Compound  Space group  Functional  Result
ordered CdS0.2Te0.8  I-4, #82  HISS  calculated energy gap 1.92 eV
Nb1 S8 Sn1 W1 Zr1  P-1, #2  GFN1-xTB (tight binding)  Debye characteristic temperature from elastic data 239.0 K
LaYCu4  F-43m  vdW-DF-cx  D(E) averaged from about 0.2 eV below to about 0.2 eV above E_F 1.037 states/eV per atom
Al1 Hf1 Ni1 Pt1  F-43m, #216  SevenNet-l3i5 (machine-learned potential)  lowest zone-centre optic mode frequency (negative when imaginary) -75.30 cm-1